{"compound": "Ta3Se", "space_group": "P4/nmm", "method": "rev-vdW-DF2", "magnetic moment per atom [μ_B/atom]": 0.00}
{"compound": "Ga2Al4O9", "space_group": "C2/m", "method": "r2SCANh", "E_form [eV/atom]": -2.92}